Simulation summary

At the r2SCAN+rVV10 level, bis(ethylcyclopentadienyl)ruthenium adsorbed on a full inhibitor layer of acetic acid (bound by AcOH + OH* → C2H3O2* + H2O; 4.5 per nm²), less one molecule per cell, on hydroxylated ZrO$_2$($\bar{1}$11) in the monoclinic phase, with 4.5 bridging OH/nm² (slab cell with a surface area of 1.33 nm²) shows a shortest distance from the molecule's C to the surface's Zr of 2.99 Å, a height of the precursor's Ru above the undisturbed layer's top heavy atom of 1.0 Å and a net Bader charge of the adsorbed molecule of 0.03 e.